First-principles data

When AuPb4Rb3 in Pmmn is calculated with r2SCAN shifted to the HSE06 gap + SOC, the real part of the refractive index for E ∥ a at 589 nm is 3.07, the refractive index nb at 589 nm is 3.56 and the refractive index along the c axis at 589 nm is 3.91.
When FeO10Si4Zn in P4/ncc is calculated with r2SCAN+U shifted to the HSE06 gap, the refractive index perpendicular to the c axis at 589 nm is 1.67 and the refractive index along the c axis at 589 nm is 1.68.
We ran r2SCAN+rVV10 shifted to the HSE06 gap on Fr2Cu2HfSe4 in C222 and found that its real part of the refractive index for E ∥ a at 589 nm is 2.51, its refractive index nb at 589 nm is 2.37 and its refractive index along the c axis at 589 nm is 2.51.
When Ac2CoFeO6 in P4/mmm is calculated with r2SCAN+U shifted to the HSE06 gap, the refractive index perpendicular to the c axis at 589 nm is 2.49 and the refractive index along the c axis at 589 nm is 2.45.
When Li2CaRuF8 in Cmmm is calculated with r2SCAN shifted to the HSE06 gap, the real part of the refractive index for E ∥ a at 589 nm is 1.51, the refractive index nb at 589 nm is 1.62 and the refractive index along the c axis at 589 nm is 1.55.
We ran r2SCAN shifted to the HSE06 gap on HNaSe2 in P1 and found that its refractive index at 589 nm normal to the ab plane is 2.14, its refractive index n for 589 nm light polarised nearly perpendicular to (010) is 2.39 and its refractive index at 589 nm for light polarized at 6° to a is 4.33.
We ran r2SCAN shifted to the HSE06 gap on AlNaOSe in Pmc2_1 and found that its real part of the refractive index for E ∥ a at 589 nm is 2.04, its refractive index nb at 589 nm is 1.90 and its refractive index along the c axis at 589 nm is 1.83.
When Ag3In3SnS8 in R-3m is calculated with r2SCAN shifted to the HSE06 gap, the refractive index perpendicular to the c axis at 589 nm is 3.04 and the refractive index along the c axis at 589 nm is 3.01.
When Co2H3O9P3Pb in Cm is calculated with r2SCAN+U shifted to the HSE06 gap, the n(589 nm) at 8° from c is 1.80, the refractive index n for 589 nm light polarised nearly normal to the b–c plane is 1.81 and the refractive index nb at 589 nm is 1.82.
When CsF12In3Tl2 in R-3m is calculated with r2SCAN shifted to the HSE06 gap, the refractive index perpendicular to the c axis at 589 nm is 1.57 and the refractive index along the c axis at 589 nm is 1.60.
When struvite-type TlMgPO4·6H2O is calculated with r2SCAN+rVV10 shifted to the HSE06 gap, the real part of the refractive index for E ∥ a at 589 nm is 1.61, the refractive index nb at 589 nm is 1.62 and the refractive index along the c axis at 589 nm is 1.62.
When Au2F8Sr in I-4 is calculated with r2SCAN shifted to the HSE06 gap, the refractive index perpendicular to the c axis at 589 nm is 1.72 and the refractive index along the c axis at 589 nm is 1.58.
When Tl2PdI2Br2 in Pmm2 is calculated with r2SCAN+rVV10 shifted to the HSE06 gap, the real part of the refractive index for E ∥ a at 589 nm is 2.20, the refractive index nb at 589 nm is 2.63 and the refractive index along the c axis at 589 nm is 2.55.
We ran r2SCAN shifted to the HSE06 gap on GeN4Sr4 in C2/c and found that its refractive index at 589 nm for light polarized at 27° to a is 2.49, its refractive index nb at 589 nm is 2.53 and its n(589 nm) at 12° from c is 2.64.
When CsNbO6U in P2_1/c is calculated with r2SCAN shifted to the HSE06 gap, the refractive index nb at 589 nm is 1.84, the refractive index at 589 nm approximately along c* is 1.86 and the refractive index at 589 nm for light polarized at 5° to a is 1.92.
We ran r2SCAN+U shifted to the HSE06 gap on Cl5Rb2SU in I4mm and found that its refractive index perpendicular to the c axis at 589 nm is 1.81 and its refractive index along the c axis at 589 nm is 2.01.
We ran r2SCAN shifted to the HSE06 gap on Zn3In2O6 in P1 and found that its refractive index at 589 nm normal to the ab plane is 2.04, its refractive index at 589 nm for light polarized at 7° to a is 2.08 and its n (λ = 589 nm, E at 6° to b) is 2.08.
We ran r2SCAN+rVV10 shifted to the HSE06 gap on HgCd2S3 in Cmc21 and found that its real part of the refractive index for E ∥ a at 589 nm is 2.62, its refractive index nb at 589 nm is 2.63 and its refractive index along the c axis at 589 nm is 2.67.
We ran r2SCAN shifted to the HSE06 gap on BrNaO2Se in P2_1/m and found that its refractive index at 589 nm for light polarized at 46° to a is 1.89, its n(589 nm) at 33° from c is 2.18 and its refractive index nb at 589 nm is 2.36.
When C26H36N4O8Zn in P-1 is calculated with r2SCAN+rVV10 shifted to the HSE06 gap, the n (λ = 589 nm, E at 30° to b) is 1.61, the refractive index at 589 nm for light polarized at 50° to a is 1.72 and the n(589 nm) at 36° from c is 1.83.
We ran r2SCAN+U+rVV10 shifted to the HSE06 gap on K2MnCl5 in I4mm and found that its refractive index perpendicular to the c axis at 589 nm is 2.61 and its refractive index along the c axis at 589 nm is 2.00.
When NaBa4Al2B8O18Cl3 in P42nm is calculated with r2SCAN shifted to the HSE06 gap, the refractive index perpendicular to the c axis at 589 nm is 1.67 and the refractive index along the c axis at 589 nm is 1.69.
We ran r2SCAN shifted to the HSE06 gap on Na2Ni2NpSe4 in P-1 and found that its n (λ = 589 nm, E at 11° to b) is 2.59, its refractive index at 589 nm for light polarized at 26° to a is 2.25 and its refractive index at 589 nm approximately along c* is 2.71.
When Gd2O6S in C2/c is calculated with r2SCAN shifted to the HSE06 gap, the refractive index along a* (λ = 589 nm) is 1.82, the refractive index along the c axis at 589 nm is 1.87 and the refractive index nb at 589 nm is 1.87.
When BaMnSrTe3 in Cmcm is calculated with r2SCAN+rVV10 shifted to the HSE06 gap, the real part of the refractive index for E ∥ a at 589 nm is 2.75, the refractive index nb at 589 nm is 2.68 and the refractive index along the c axis at 589 nm is 2.75.
When CrS3Si in R-3 is calculated with r2SCAN+rVV10 shifted to the HSE06 gap, the refractive index perpendicular to the c axis at 589 nm is 3.12 and the refractive index along the c axis at 589 nm is 2.72.
When I5Rb4Tl in Immm is calculated with r2SCAN+rVV10 shifted to the HSE06 gap, the real part of the refractive index for E ∥ a at 589 nm is 1.88, the refractive index nb at 589 nm is 1.90 and the refractive index along the c axis at 589 nm is 1.87.
We ran r2SCAN+rVV10 shifted to the HSE06 gap on Ba2(C2O4)2·7H2O in C2/c and found that its refractive index nb at 589 nm is 1.53, its refractive index at 589 nm for light polarized at 27° to a is 1.55 and its n(589 nm) at 50° from c is 1.69.
We ran r2SCAN+rVV10 shifted to the HSE06 gap on CaCd2Sb2 in P-3m1 and found that its refractive index perpendicular to the c axis at 589 nm is 4.43 and its refractive index along the c axis at 589 nm is 4.54.
When C32H26CoF6N2O6 in P-1 is calculated with r2SCAN+rVV10 shifted to the HSE06 gap, the n(589 nm) at 51° from c is 1.60, the n (λ = 589 nm, E at 46° to b) is 1.69 and the refractive index at 589 nm for light polarized at 37° to a is 1.99.
When Lu(SeO3)F in P21/m is calculated with r2SCAN shifted to the HSE06 gap, the refractive index n for 589 nm light polarised nearly normal to the b–c plane is 1.64, the refractive index nb at 589 nm is 1.77 and the n(589 nm) at 7° from c is 1.84.
When O2SnSr in Pmmn is calculated with r2SCAN+rVV10 shifted to the HSE06 gap, the real part of the refractive index for E ∥ a at 589 nm is 2.16, the refractive index nb at 589 nm is 1.99 and the refractive index along the c axis at 589 nm is 2.11.